formula, symmetry, system, functional, result
Cd4SnSe5, C2/m, "bismuth at the cadmium position (site 1 of 2), 1 of 12 replaced", HISS, density of states within about 0.4 eV of the Fermi level 0.083 states/eV per atom
HfTiNi4, F-43m, -, MS0, density of states within about 0.4 eV of the Fermi level 0.938 states/eV per atom
TaPd6Zn, P4/mmm, "neutral Pd-on-Ta antisite, 32-atom cell", r2SCAN, density of states within about 0.4 eV of the Fermi level 0.689 states/eV per atom
Hf4TiCrC4, C2/m, -, HISS, density of states within about 0.4 eV of the Fermi level 0.363 states/eV per atom
TaSn4Se10, P-3m1, "antimony at the tin position (site 2 of 2), 1 of 12 replaced", HSE06+D3(BJ), density of states within about 0.4 eV of the Fermi level 0.169 states/eV per atom
HfTa3Nb2N6, P3m1, "neutral Hf vacancy, 48-atom cell", r2SCAN, density of states within about 0.4 eV of the Fermi level 0.231 states/eV per atom
WTa2Ru5, Fmm2, -, SG4, density of states within about 0.4 eV of the Fermi level 0.890 states/eV per atom
MgCo6AsP3, P-6m2, "iridium at the cobalt position (4-fold site), 1 of 18 replaced", HSE12, density of states within about 0.4 eV of the Fermi level 0.251 states/eV per atom
Y6AuAg5, P2/m, "mercury at the gold position, 1 of 4 replaced", PBEsol, density of states within about 0.4 eV of the Fermi level 0.778 states/eV per atom
A15 V3Pt, Pm-3n, "Pd substituting for V, 1 in 24", HSE06, density of states within about 0.4 eV of the Fermi level 0.721 states/eV per atom
nickel monoboride (NiB), Cmcm, "lithium at the nickel position, 1 of 12 replaced", HSE06, density of states within about 0.4 eV of the Fermi level 0.202 states/eV per atom
La3Te4, I-43d, "selenium at the tellurium position, 1 of 16 replaced", HSE06, density of states within about 0.4 eV of the Fermi level 0.625 states/eV per atom
HfRh6Si4, P-6m2, "neutral silicon vacancy (9-fold site), 33 atoms per supercell", TM, density of states within about 0.4 eV of the Fermi level 0.464 states/eV per atom
Ir12CoNi2, I4/m, -, vdW-DF-cx, density of states within about 0.4 eV of the Fermi level 1.173 states/eV per atom; spin polarisation near the Fermi level -2.23 %; largest spin moment on one atom 1.230 μB
Pd6AlSn2, P-62m, "zinc at the tin position, Zn doping level: 8.33%", HSE06, density of states within about 0.4 eV of the Fermi level 0.277 states/eV per atom
CrFeNi14, P4/mmm, -, PBEsol, density of states within about 0.4 eV of the Fermi level 1.444 states/eV per atom; spin polarisation near the Fermi level -27.94 %; largest spin moment on one atom 2.867 μB
LaY3Te4, Cmmm, -, PBEsol, density of states within about 0.4 eV of the Fermi level 0.611 states/eV per atom
CoPdNi2, P-6m2, "zinc at the palladium position, 1 of 9 replaced", r2SCAN, density of states within about 0.4 eV of the Fermi level 1.018 states/eV per atom; spin polarisation near the Fermi level -68.75 %; largest spin moment on one atom 2.090 μB
TaNbWAl9, Fmm2, -, r2SCAN, density of states within about 0.4 eV of the Fermi level 0.289 states/eV per atom
La2PoTe, P4/mmm, -, HSEsol, density of states within about 0.4 eV of the Fermi level 0.624 states/eV per atom
NbMoNi2Al4, P-4m2, -, OFR2, density of states within about 0.4 eV of the Fermi level 0.851 states/eV per atom
AuSnSb2, I-42d, "neutral interstitial oxygen, 32 atoms per supercell", mBEEF, density of states within about 0.4 eV of the Fermi level 0.407 states/eV per atom
Y2CuCo3Ge4, P-4m2, "neutral Cu-on-Co antisite (4-fold site), 30-atom cell", r2SCAN, density of states within about 0.4 eV of the Fermi level 0.579 states/eV per atom; spin polarisation near the Fermi level -6.29 %; net spin moment of the cell 2.443 μB; largest spin moment on one atom 1.524 μB
ordered W0.5Mo4.5Ge3, C2, "neutral tungsten-on-germanium antisite defect (next to 9 Mo and 1 W), 32 atoms per supercell", HSE06, density of states within about 0.4 eV of the Fermi level 0.489 states/eV per atom